Simulation summary

r2SCAN gives MoNbC2 in P-62m (remark: doubtful: the average over energy may be far from the value at the Fermi level itself, and can even change the other way) an electronic density of states near the Fermi level (within about 0.4 eV) of 0.552 states/eV per atom.
BEEF-vdW predicts that NiCoCl6 in R-3m (remark: doubtful: the average over energy may be far from the value at the Fermi level itself, and can even change the other way) has an electronic density of states near the Fermi level (within about 0.4 eV) of 0.526 states/eV per atom.
PBEsol predicts that AgFe3Ti8 in P4/mmm has an electronic density of states near the Fermi level (within about 0.4 eV) of 0.986 states/eV per atom, a shear modulus (VRH average) of 67.33 GPa, a Hill-averaged Young's modulus of 175.9 GPa, an elastic stiffness c11 of 284.7 GPa, an elastic stiffness c12 of 80.94 GPa and an elastic stiffness c13 of 104.9 GPa.
SCAN gives AlCuIrZr in F-43m an electronic density of states near the Fermi level (within about 0.4 eV) of 0.567 states/eV per atom.